DFT results

| Formula | Space group | Functional | Remark | Theoretical lowest direct band-gap energy E_dir [eV] |
|---|---|---|---|---|
| monoclinic Hg3SSe2 | C2/c, monoclinic | CAM-B3LYP | doubtful: it relaxed to a cell whose proportions differ from the given one's by over 8% | 5.197 |
| monoclinic AsH | Cm, monoclinic | HSE06+D3(BJ) | - | 0.900 |